formula  space group  system  experiment  theory  remark  result
orthorhombic CoMgO2  Pmmm, no. 47  biaxial ε∥ = +1%, (100) plane  -  PET-OMat-S (machine-learned potential)  -  strain energy Es 1.849 meV/atom; avg. in-plane stress (+ = tension) 3.035 GPa
tetragonal BrF5K2Os  I4mm, no. 107  -  -  PBEsol  -  density of states within about 0.2 eV of the Fermi energy 0.628 states/eV per atom; spin polarization near the Fermi level -100 %; highest spin moment of any atom 1.550 Bohr magnetons
monoclinic Hf2O8TiZr  Pm, no. 6  biaxial ε∥ = +3%, (010) plane  -  PBE  -  direction-averaged hole mass mh (harmonic mean) 1.249 mₑ
rhombohedral Ga2InO6Sc  R3, no. 146  -  -  SevenNet-l3i5 (machine-learned potential)  -  arithmetic mean of the Voigt and Reuss shear moduli 66.00 GPa; Hill-averaged Young's modulus 174.1 GPa; c11 291.0 GPa; c12 148.1 GPa; c13 94.84 GPa; c33 218.2 GPa
hexagonal Au3C3Ga2In  P-62m, no. 189  -  -  PBEsol  doubtful  density of states within about 0.2 eV of the Fermi energy 0.159 states/eV per atom
trigonal CaO3Zr  P3m1, no. 156  biaxial ε∥ = +2%, (0001) plane  -  HSE06@PBE  -  calculated VBM–CBM gap 5.50 eV
hexagonal LaLuO3  P63/mmc, no. 194  -  -  PBE  -  heat of formation -3.44 eV per atom
cubic CeMg  Pm-3m, no. 221  +1.6% [001] uniaxial strain  unstrained CeMg (CsCl type, Pm-3m): band gap = 0 eV (a metal, no gap)  PBE  -  calculated VBM–CBM gap 0.00 eV
orthorhombic HfO8TiV2  Cmm2, no. 35  -  -  AM05  -  average volume per atom 10.6 Å3/atom
TiNb5N6  P-6m2  -  -  PBE  -  calculated VBM–CBM gap 0.00 eV
S2Zr  -  ultrathin sheet  -  LAK  without LO-TO splitting  ω_max(Γ) 349 1/cm
trigonal C3SiSn4  P3m1, no. 156  -  -  r2SCAN  -  density of states within about 0.2 eV of the Fermi energy 0.298 states/eV per atom